Simulation summary

Compound, Symmetry, Case, Theory, Result
Ta3NiPt, Fmm2, -, OFR2, DOS within ~0.4 eV of E_F 0.782 states/eV per atom
ordered InP0.5As0.5, C2/m, -, GAM, DOS within ~0.4 eV of E_F 0.507 states/eV per atom
Pd3O8, R-3, -, HSE06, DOS within ~0.4 eV of E_F 0.265 states/eV per atom
ScGaSe2Te, Imm2, -, rev-vdW-DF2, DOS within ~0.4 eV of E_F 0.450 states/eV per atom; alloy formation enthalpy from the Immm parent compounds Sc2Se2Te and Ga2Se2Te 73.59 meV per atom
La10PN, P2/m, -, vdW-DF3-opt1, DOS within ~0.4 eV of E_F 1.311 states/eV per atom
RuPtNiAl3, P4mm, -, PBEsol+SOC, DOS within ~0.4 eV of E_F 0.325 states/eV per atom
Ca3Mg3Ag5Au, Cm, -, PBEsol, DOS within ~0.4 eV of E_F 0.468 states/eV per atom; shear modulus (VRH average) 17.81 GPa; Young's modulus (Voigt–Reuss–Hill average) 45.40 GPa; highest Γ-point phonon frequency of the simulation cell 252.4 cm-1; alloy formation enthalpy from the R-3m parent compounds CaMgAu2 and CaMgAg2 -5.175 meV per atom; Hill-averaged Poisson ratio 0.275
Hf6Nb2CrIn3, Cmmm, -, PBEsol+SOC, DOS within ~0.4 eV of E_F 0.885 states/eV per atom
La6SbAs3Se2, C2, with the lattice vectors of Y6SbAs3Se2, r2SCAN+SOC, DOS within ~0.4 eV of E_F 0.293 states/eV per atom
MgYPdSi2, F222, -, vdW-DF3-opt2, DOS within ~0.4 eV of E_F 0.242 states/eV per atom
Sc3S4, C2/m, -, PBEsol, DOS within ~0.4 eV of E_F 0.282 states/eV per atom; shear modulus (VRH average) 50.02 GPa; Young's modulus (Voigt–Reuss–Hill average) 121.1 GPa; Hill-averaged Poisson ratio 0.211; longitudinal sound velocity v_l (polycrystalline) 6.500 km/s; transverse wave speed c_T in a polycrystalline solid 3.934 km/s
Pd2Ni4ZnCd5, I4/mmm, at 4.5 GPa, r²SCAN, DOS within ~0.4 eV of E_F 0.380 states/eV per atom
Cu2HgSnSe2Te2, C2, -, LDA, DOS within ~0.4 eV of E_F 0.161 states/eV per atom
TaVIr2O8, Immm, -, SCAN, DOS within ~0.4 eV of E_F 0.298 states/eV per atom; spin polarisation near the Fermi level 19.67 %; largest local magnetic moment (spin contribution) 1.222 μ_B
CoPd3Si8, Cmmm, -, SOGGA, DOS within ~0.4 eV of E_F 0.243 states/eV per atom
Au3LiZn2, P4/mmm, -, AM05, DOS within ~0.4 eV of E_F 0.260 states/eV per atom
Ag3Cd2BiO6, C2/m, ε_biax = -1% in the (010) plane, PBEsol, DOS within ~0.4 eV of E_F 0.239 states/eV per atom; energy relative to the unstrained structure 1.986 meV per atom; mean biaxial stress (tension positive) -2.063 GPa
W2ZnO4, Fd-3m, -, rev-vdW-DF2, DOS within ~0.4 eV of E_F 0.397 states/eV per atom
Y4Ti4Pb3Ge, I4mm, -, HSE03, DOS within ~0.4 eV of E_F 0.490 states/eV per atom; spin polarisation near the Fermi level -12.07 %; largest local magnetic moment (spin contribution) 0.949 μ_B
Hf8Rh2AgAu, I4/mmm, -, PBEsol, DOS within ~0.4 eV of E_F 0.614 states/eV per atom
Mg4PdAu3Al2, C2, -, r²SCAN, DOS within ~0.4 eV of E_F 0.313 states/eV per atom
Ta3AlC2 MAX phase, -, uniaxially strained by +1.5% along [0001], PBEsol, DOS within ~0.4 eV of E_F 0.184 states/eV per atom; energy relative to the unstrained structure 2.959 meV per atom; uniaxial stress σ (positive in tension) 4.893 GPa
HfNb2Mo3N6, P312, -, HSE06, DOS within ~0.4 eV of E_F 0.295 states/eV per atom
CaAg2Ge2, Fmmm, -, LDA, DOS within ~0.4 eV of E_F 0.315 states/eV per atom